First-principles data

Ge2SiC [R3m], point defect Ga_Si (next to 3 C and 1 Si), 12.5% Ga doping by rev-vdW-DF2 → electronic DOS in a window of about ±0.4 eV centered on the Fermi energy 0.119 states/eV per atom